Simulation summary

[LAK] K5PS4Cl2 [Amm2], at the lattice parameters of Ag5PS4Cl2: electron effective mass m* = 1.01 m₀
[DFT (PBEsol)] NbLiS3 [R-3]: calculated lowest direct band-gap energy E_dir = 1.068 eV
[SevenNet-0 (machine-learned potential)] Sr2RhO4 [I4/mmm], at 6 GPa: volume per atom = 13.6 A^3/atom
[vdW-DF-C09] AlBNAs [P-6m2] (remark: without LO-TO splitting): highest optical phonon frequency at Γ = 945 cm⁻¹
[PBE+U] Ga3Ni2Eu [Cmcm]: heat of formation = -0.49 eV atom⁻¹
[DFT (PBEsol)] NbHf3O8 [Cmmm]: mass density = 10.02 g/cc, mean nearest-neighbour distance = 2.159 Å, a = 7.087 Å, lattice parameter b = 9.994 Å, c-axis lattice parameter = 3.539 Å, mean bond length between the Nb site and its 8 nearest neighbours = 2.155 Å
[DFT (PBE)] wurtzite GaN [P63mc]: mass density = 5.909 g/cc, mean nearest-neighbour distance = 1.968 Å, a = 3.219 Å, c-axis lattice parameter = 5.244 Å, minimum pair distance r_min around Ga sites = 1.968 Å; vs experiment: density = 6.1 g/cm³ (hexagonal, 293 K), a = 3.19 Å (300 K)
[WC] TaVC2 [P-6] (remark: doubtful: the average over energy may be far from the value at the Fermi level itself, and can even change the other way): DOS within ~0.4 eV of EF = 0.485 states/eV per atom
[MS2] PtZn4SeTe4 [P4mm] (remark: doubtful): DOS within ~0.2 eV of EF = 0.359 states/eV per atom
[DFT (PBEsol)] NbTi2Hf2N5 [Cm], uniaxial ε_[001] = +2%, ε⊥ = 0: mean nearest-neighbour distance = 2.154 Å, shortest bond length from N to its first coordination sphere = 2.091 Å, distance from N to its farthest first-shell neighbor = 2.338 Å
[DFT (PBE)] calcium hydride chloride [P4/nmm], at the lattice parameters of SrHCl: static εr = 38.6
[r²SCAN+rVV10] V2S3Te [P3m1] (remark: doubtful: it includes the strain energy of another functional's geometry): heat of formation = -0.88 eV atom⁻¹
[DFT (LDA)] GaInSe2 [R3m] (remark: doubtful: the gap is so narrow that the bands may be crossed or inverted): calculated lowest direct band-gap energy E_dir = 0.134 eV
[optB88-vdW] TiLa2Ca [P-3m1]: heat of formation = 0.30 eV atom⁻¹
[PET-MAD-S 1.6 (machine-learned potential)] Re2Se3S, two-dimensional crystal, strained +0.75% along both in-plane axes: strain energy Es = 1.626 meV atom⁻¹, avg. in-plane σ2D (tension > 0) = 1.079 N/m
[PBEsol+U] magnesium titanium trioxide [R3m]: electron effective mass m* = 0.42 m₀